At the HSE06 on r2SCAN geometries level, a Zn atom (neighbours O at 1.94, 1.99, 2.00 and 2.02 Å; nearest metal Zn at 2.83 Å; 3.67 Å from the defect) at an O vacancy (charge +1; the missing O was bonded to 2 In and 1 Zn; nearest metals In at 2.1 Å, Zn at 2.4 Å, Zn at 2.8 Å, Zn at 3.7 Å and Ga at 4.0 Å) in amorphous InGaZnO4 of low density (4.75 g/cm³) (remark: not checked against measurements; a learned potential made the glass; the isotropic part lacks core polarization; this form is never the stable one in HSE06) shows an isotropic ⁶⁷Zn hyperfine coupling of 12.0 MHz, a principal ⁶⁷Zn hyperfine value (smallest in size) of 11.4 MHz, a principal ⁶⁷Zn hyperfine value (middle in size) of 11.6 MHz and a principal ⁶⁷Zn hyperfine value (largest in size) of 13.0 MHz.

According to DFT-r2SCAN, an O atom (bonded to 1 In, 1 Ga and 2 Zn; 3.09 Å from the defect) at an O vacancy holding one H (charge +1; as H on metal; the missing O was bonded to 2 In and 2 Zn; nearest metals Zn at 1.7 Å, In at 2.2 Å, In at 2.5 Å, Zn at 2.7 Å and Ga at 3.2 Å) in amorphous mixed oxide of indium, gallium and zinc in the atomic proportions 1:1:2 (remark: not checked against measurements; a learned potential made the glass; without the cell's charged background, about 0.2 eV higher per unit of positive charge; with the core hole its sign may differ) has an initial-state O 1s binding-energy shift (relative to its element's mean in the defect-free film) of 0.52 eV and an initial-state O 1s binding-energy shift (relative to the same atom without the defect) of 0.22 eV.

According to PBE0-D3(BJ)//ωB97X-D3(BJ), the pre-reaction complex of the gas-phase ligand exchange Mo(CH₃)₃Cl₂ + Al(CH₃)₃ → Mo(CH₃)₄Cl + Al(CH₃)₂Cl (spin-1/2 state) (remark: not checked against measurements) has an enthalpy at 298 K relative to the separated reactants of -44.8 kJ/mol.

According to DFT-r2SCAN, Sn on Zr's site in amorphous ZrB2 (mean over sites) (remark: not checked against measurements; a learned potential made the glass; some hops end in hardly any well; some hops differ from the host atom's; sites were chosen for an easy hop of the host's atom) has an activation energy of the vacancy hop relative to Zr's own (barrier difference less binding) of -1.03 eV.

According to r2SCAN+rVV10, one B atom on free-standing monolayer h-BN with a four-atom hole (one B and its three neighbours) (remark: not checked against measurements; roughly relaxed, and needn't be a minimum or a saddle) has an energy relative to the free atom (held at the neck of the widest channel) of -0.07 eV.

At the r2SCAN+rVV10 level, the ligand transfer F* + TiCl4 → Cl* + TiFCl3, which hands Cl to a top Zr atom (originally bonded to 6 F) on amorphous ZrF4 (1.39 nm² cell) (remark: this method missed its lab check on barriers; a higher saddle may lie on the way; one site of one small amorphous model) shows an activation barrier (from the adsorbed state) of 0.02 eV, a transition-state energy (relative to the separated reactants) of -0.56 eV, a reverse barrier (from the adsorbed products) of 0.08 eV and an overall barrier (largest rise from any state to a later one, desorption included) of 0.68 eV.

At the RPBE ΔSCF on r2SCAN+rVV10 geometries level, a C atom (bonded to 3 H and C; one of 2 alike) of intact adsorbed SiH3(NEt2) on bare NiSi (010) substrate (Pnma axes, b < a, c) (coverage = 0.89/nm2) (remark: its lab check passed, but had no case like this; the thin slab distorts; the surface is metastable, as it has a lower form) shows a core-level C 1s binding energy (from the Fermi level, calibrated to one measured line) of 285.13 eV.

According to r2SCAN ΔSCF on r2SCAN+rVV10 geometries, a Co atom (in C11H10Co2O5; bonded to 4 C and Co, and to 2 Mo of the surface) of the adsorbed product of the step CCTBA → CO* + C11H10Co2O5* (CCTBA dissociates at its Co-C bond) on pristine molybdenum (110) substrate (coverage = 0.89/nm2) (remark: its lab check passed, but had no case like this; its calibration, in a metal, may not carry over; the product may have lower forms; less sure for a transition metal in a compound) has a core-level Co 2p3/2 binding energy (from the Fermi level, calibrated to one measured line) of 778.96 eV.

According to DFT-PBEsol, perovskite-type BaTiO₃ in which sodium replaces 2 of the barium atoms and niobium replaces 2 of the titanium atoms in 8 formula units (monoclinic Cm, one special quasirandom structure, stress-free, pseudocubic axes a ≤ b ≤ c) (remark: not checked against measurements) has a lattice constant a of 3.964 Å, a lattice constant b of 3.964 Å, a lattice constant c of 4.027 Å, a volume per formula unit of 63.27 Å³, a mean bond angle at the anions that join octahedra of 172.9 degrees and a largest deviation of a cell angle from 90° of 0.2 degrees.

At the DFT-r2SCAN level, Ba/Mo co-substituted Pca2₁ HfO₂ (Ba on 3.12% of cation sites, Mo on 3.12% of cation sites) (0 GPa, Hf₃₀BaMoO₆₄ quasirandom supercell, single configuration, single domain, 1-axis on the long axis, 3-axis on the polarization vector as defined from cubic fluorite) (remark: not checked against measurements) shows a piezoelectric constant e31 of -3.24 C/m², a piezoelectric constant e32 of -1.78 C/m², a piezoelectric constant e15 of -0.43 C/m² and a piezoelectric constant e24 of 0.71 C/m².

At the DD-RSH-CAM level, the Ru_Mg defect in tetragonal ordered Mg₀.₅Zn₀.₅Se (P-4m2) (alloy with an ordered atomic arrangement) shows a highest stable charge of 2 e and a lowest stable charge of -1 e.

According to DFT-r2SCAN, a nearest-neighbor V_Se–Cl_Se pair in 2H-WSe₂ (2H polytype, at the measured lattice, charge +1, C3v symmetry, atom: the defect's Cl, with 3 W as neighbours) has an on-site force constant (stiffest axis, with all other atoms held) of 11.0 eV/Å², an on-site force constant (middle axis, with all other atoms held) of 10.3 eV/Å² and an on-site force constant (softest axis, with all other atoms held) of 10.2 eV/Å².

At the DFT-PBEsol level, Ta migration by the interstitial mechanism in ZrSiO4 (I41/amd) (path: the lowest for long-range travel along one line, charge +2) (remark: the supercell may bias an open shell's anisotropy; not checked against measurements) shows a lowest principal value of the saddle's elastic dipole less the ground state's orientation average (positive if it expands the crystal) of -9.0 eV, a middle principal value of the saddle's elastic dipole less the ground state's orientation average (positive if it expands the crystal) of 2.3 eV and a highest principal value of the saddle's elastic dipole less the ground state's orientation average (positive if it expands the crystal) of 7.0 eV.

At the PBE0-D3(BJ)//ωB97X-D3(BJ) level, the gas-phase protonolysis Co(acac)2 + HI → Co(acac)I + Hacac (Hacac: acetylacetone (enol), acac: acetylacetonate) (remark: the same calculation in ωB97M-V missed its lab check on activation energies; the saddle lies below the separated products) shows an activation enthalpy at 298 K (from separated reactants, quartet path) of -15.5 kJ/mol.

According to r2SCAN+rVV10//rev-vdW-DF2, the reaction CoH(PF₃)₄* → CoH(PF₃)₃* + PF₃* on Co/Si-terminated CoSi(100) precovered with 6.4 Cl per nm² (surface cell area 1.56 nm²) (remark: the same calculation in rev-vdW-DF2 missed its lab check on clean surfaces' barriers; the energy of spin polarization is rev-vdW-DF2's; the slab's lower magnetic state isn't used) has an activation barrier from the adsorbed reactant of 1.45 eV and an energy of the transition state relative to the gas-phase reactant of 0.85 eV.

At the PBEsol on r2SCAN+rVV10 geometries level, Hf substituting for Ti at the head-to-tail 90° (101) domain wall in tetragonal PbTiO₃ (q = 0, defect site (0.5, 0.5, 0.5) in the nonpolar parent cell, 89 Å² of wall per defect) (remark: not checked against measurements) shows a binding energy to the wall (positive if they attract) of 0.119 eV and a size of its energy difference between the two domains of 0.001 eV.

According to r2SCAN+rVV10, aluminum (100) surface, bare before adsorption, with 3.1 × 10¹⁴ S atoms/cm² adsorbed (1.27 nm² surface cell) (remark: a rebuilt layer, which a real surface needn't reach) has a mean Bader charge before the modification (surface Al bonded to 1 S of the added atoms) of 0.00 e, a mean Bader charge after the modification (surface Al bonded to 1 S of the added atoms) of 0.53 e, a mean length of the intact back bonds to Al before the modification (surface Al bonded to 1 S of the added atoms) of 2.839 Å and a mean length of the intact back bonds to Al after the modification (surface Al bonded to 1 S of the added atoms) of 2.911 Å.

According to DD-r2SCAN, a nearest-neighbor Si_Hf–Nb_Hf pair in monoclinic HfO₂ (M_tot = 2 μ_B at q = -1, M_tot = 1 μ_B at q = -2, metastable state at q = -2) has a transition level above valence band (-1/-2) of 6.05 eV and a transition level below conduction band (-1/-2) of 0.53 eV.

At the DD-PBE0 on HSE06 geometries level, a nearest-neighbor Si_Ge–S_Ge pair in Ge (at the measured lattice, charge +1, spin 1/2, about Cs symmetry, nucleus: Ge with 4 Ge at 2.44 to 2.45 Å, 3.92 Å from the atom with the most spin) shows a net spin on the atom (in its Voronoi cell) of 0.032 electrons.

According to r2SCAN+rVV10, polar orthorhombic (Pca21) Hf₀.₇₅Zr₀.₂₅O₂ with Mg on 3.12% of the cation sites and compensating vacancies on 1.56% of the O sites (zero pressure, single Hf₂₃Zr₈MgO₆₃ SQS realization, lowest switching path found with all atoms free to move independently, 32 f.u.) has a volume per cation site (at the transition state) of 33.06 Å³ and a calculated band gap (at the transition state) of 4.31 eV.

At the DFT-PBEsol level, the band of the Al-O stretch of OH bonded to two Al (one mode per cell) at the reacting site after the step O-HfCl3* + H2O → O-HfCl2(OH)* + HCl (earlier: HfCl4 binds at O-H and loses Cl as HCl) on OH-terminated α-Al₂O₃(0001) with 15.3 bridging OH nm⁻² (cell area 1.4 nm²) (remark: such values missed their lab check in r2SCAN+rVV10; the product may have lower forms; less sure, as it couples to atoms that were held) shows a harmonic wavenumber of 692 cm-1.

According to ωB97M-V/SMD//B3LYP-D4, hydrolytic Ge–O scission in aqueous acid (H₃O⁺) of the Ge(OH)F₂-OSiH₃ cluster representing the oxide of SiGe (explicit solvation by 3 further H2O, 1 mol dm⁻³ etchant, by an associative mechanism) (remark: this method missed its lab check; probably too high, as the hydronium must stay beside the bond) has a Gibbs energy of the third intermediate relative to the separated reactants (adduct, 25 °C) of 33.6 kJ/mol, a Gibbs energy of the fourth transition state relative to the separated reactants (Ge-O breaks, 25 °C) of 50.9 kJ/mol and a Gibbs energy of the product complex relative to the separated reactants (25 °C) of 38.1 kJ/mol.

According to r2SCAN+rVV10//rev-vdW-DF2, the reaction MoH2Cp2* + H* → MoH2(Cp)* + CpH* on Si-terminated Mo5Si3(110) (remark: this method puts whole depositions too far uphill) has a reaction energy (each species adsorbed separately) of -1.92 eV.

According to PBE0-D3(BJ)/SMD//B3LYP-D4, the aqueous cleavage of the Si-Ge bond of Si(GeH3)(OH)2-GeH3 (a cluster model of SiGe) by F⁻ (4 further explicit waters, etchant at 1 mol/L, associative path) (remark: this method missed its lab check; ωB97M-V's barriers for Ge and SiGe are far above those from measured etch rates) has a Gibbs energy barrier at 25 °C (largest rise from the reactants or any minimum reached first) of 35.9 kJ/mol and a log10 of the Eyring rate per bond in s⁻¹ (25 °C, 1 mol/L of etchant) of 6.5.

According to r2SCAN+rVV10, the etch step (*O)2SiF2 + HF(g) + H2O(g) → (*O)SiF3 + *OH + H2O(g) (HF breaking the Si-O back bond, with H2O as the proton's relay) on α-quartz SiO₂(0001) at a coverage of 9.7 F nm⁻² (1.44 nm² surface cell) has a zero-point correction to the co-adsorption energy of both molecules before reaction of 0.17 eV.

At the RPBE//rev-vdW-DF2 level, NH adsorbed on Al/Ru-terminated RuAl(110) (remark: the same calculation in rev-vdW-DF2 missed its lab check) shows a formation energy (against NH3(g) and H2(g)) of -0.01 eV.

At the r2SCAN+rVV10//rev-vdW-DF2 level, the reaction Al(C2H5)3* → Al(C2H5)2* + C2H5* on Al/Ni-terminated NiAl(110) precovered with 3.0 (EtCp) per nm² (surface cell area 1.64 nm²) (remark: the same calculation in rev-vdW-DF2 missed its lab check on clean surfaces' barriers; it binds differently on the clean surface; the clean surface's cell may differ in width) shows an energy of the transition state less that on the clean surface, both relative to the gas of 1.77 eV.

According to LAK on r2SCAN geometries, AlP (F-43m) with Mg on 6.25% of the Al sites (1.5×10²¹ cm⁻³) (periodic array of neutral dopants, at the undoped r2SCAN lattice, no spin-orbit coupling) (remark: not checked against measurements) has a band velocity relative to the undoped band's (corrected for the array's band folding, at the Fermi surface) of 0.90, a spectral weight kept by the unfolded band (at the Fermi surface) of 70 %, a share of the band on Mg (at the Fermi surface) of 1.9 % and a share of the band on the replaced atom before doping (at the Fermi surface) of 1.1 %.

According to LC-ωPBE-D3(BJ)/SMD//B3LYP-D4, the aqueous oxidation of the Si-H bond of Si(OH)-H on an edge of a ten-atom cage cut from silicon and capped with H, as on a (100) face (a cluster model of silicon) by ClO⁻ (stepwise oxidative pathway, 1 M etchant, 3 added explicit waters) (remark: this method missed its lab check; the change with temperature is unreliable; only the oxidant's O transfer was searched, and its Cl transfer may be much faster) has a log10 of the Eyring rate per bond in s⁻¹ (80 °C, 1 mol/L of etchant) of -2.3.

According to DFT-r2SCAN, an In atom (with a share of the trapped electrons; neighbours O at 2.17, 2.18 and 2.19 Å; nearest metal Zn at 3.01 Å; 1.89 Å from the defect) at an O vacancy with one H 2.7 Å away (charge -1; as H on metal; the missing O was bonded to 4 In; the metals nearest to the vacant site are In at 1.9 Å, In at 2.3 Å, In at 2.6 Å, In at 2.7 Å and In at 2.8 Å) in amorphous In-Ga-Zn oxide (In:Ga:Zn = 3:1:1) (remark: such values missed their lab check, which had only other elements; a learned potential made the glass; it may ionize in a larger cell; metals trap two of the electrons, and in HSE06 such forms are almost never as stable as charge +1) has a quadrupole coupling C_Q of ¹¹⁵In of -239 MHz and a field-gradient asymmetry η of 0.18.

According to rev-vdW-DF2//r2SCAN+rVV10, initially bare m-WO₃(001) after adsorption of 5.5 HBr/nm² (1.08 nm² surface cell) has a shift of the vacuum level from the unmodified surface (against the potential deep in the slab) of -0.31 eV.

At the PBEsol (partly with r2SCAN force constants) + T-matrix and Boltzmann transport level, B on In's site in bixbyite In2O3 (Ia-3) (C2-symmetric In site, charge +3, 1 unpaired electron, B relaxed off the site, no free-carrier scattering, 1e20 defects/cm³, 300 K, relaxation-time approximation) (remark: the same calculation in r2SCAN missed its lab check on dopants that give free carriers; the defect's scattering is probably a little low; leaves out scattering by the defect's spin or reorientation; rough, as an atom is too loosely held to be harmonic) shows a phonon frequency (below which 50% of the heat is carried) of 1.1 THz and a phonon mean free path (below which 50% of the heat is carried) of 170 nm.